DFT results

At the LAK with a full core hole on r2SCAN geometries level, an O atom (neighbours Zn at 1.97 Å (which has 4 O), Ga at 2.01 Å (6 O), In at 2.11 Å (5 O), In at 2.54 Å (5 O)) in amorphous InGaZnO4 (defect-free, quenched sample 5, 1 eV broadening, energy scale calibrated to ZnO's measured peak) (remark: not checked against measurements; a learned potential made the glass) shows a peak cross-section of the O K-edge absorption (1st of 5 peaks) of 0.80 Mb, a peak cross-section of the O K-edge absorption (2nd of 5 peaks) of 0.98 Mb, a peak cross-section of the O K-edge absorption (3rd of 5 peaks) of 0.71 Mb, a peak cross-section of the O K-edge absorption (4th of 5 peaks) of 0.41 Mb and a peak cross-section of the O K-edge absorption (5th of 5 peaks) of 0.33 Mb.
According to r2SCAN with half a core hole, an O atom (neighbours Zn at 1.93 Å (which has 4 O), In at 2.01 Å (4 O), In at 2.08 Å (6 O)) in amorphous In-Ga-Zn oxide (In:Ga:Zn = 10:1:1) (defect-free, quenched sample 4, 1 eV broadening, energy scale calibrated to ZnO's measured peak) (remark: not checked against measurements; a learned potential made the glass) has a peak cross-section of the O K-edge absorption (1st of 4 peaks) of 0.93 Mb, a peak cross-section of the O K-edge absorption (2nd of 4 peaks) of 0.99 Mb, a peak cross-section of the O K-edge absorption (3rd of 4 peaks) of 0.76 Mb and a peak cross-section of the O K-edge absorption (4th of 4 peaks) of 0.51 Mb.
At the r2SCAN with half a core hole level, an O atom (neighbours Ga at 1.79 Å (which has 4 O), Ga at 1.88 Å (3 O), Zn at 2.03 Å (6 O); 2.68 Å from the defect) at an O vacancy (charge 0; the missing O was bonded to 1 In and 2 Ga; nearest metals Ga at 1.2 Å, In at 1.9 Å, Ga at 2.1 Å, Ga at 3.3 Å and Zn at 3.4 Å) in amorphous multicomponent oxide with In, Ga and Zn cations in a mole ratio of 2:1:2 (1 eV line broadening, absolute energy scale set by the measured peak of ZnO) (remark: not checked against measurements; a learned potential made the glass; it may ionize in a larger cell) shows a peak cross-section of the O K-edge absorption (1st of 2 peaks) of 1.06 Mb and a peak cross-section of the O K-edge absorption (2nd of 2 peaks) of 0.68 Mb.
According to LAK with a full core hole on r2SCAN geometries, an O atom (neighbours Ga at 1.83 Å (which has 4 O), In at 2.09 Å (5 O), In at 2.15 Å (5 O); 3.02 Å from the defect) at an O vacancy (charge 0; the missing O was bonded to 3 In and 1 Ga; nearest metals Ga at 1.5 Å, In at 1.8 Å, In at 2.4 Å, In at 3.3 Å and Ga at 3.3 Å) in amorphous In-Ga mixed oxide with a molar In-to-Ga ratio of 3:1 (1 eV line broadening, absolute energy scale set by the measured peak of ZnO) (remark: not checked against measurements; a learned potential made the glass) has a peak cross-section of the O K-edge absorption (1st of 2 peaks) of 0.76 Mb and a peak cross-section of the O K-edge absorption (2nd of 2 peaks) of 0.91 Mb.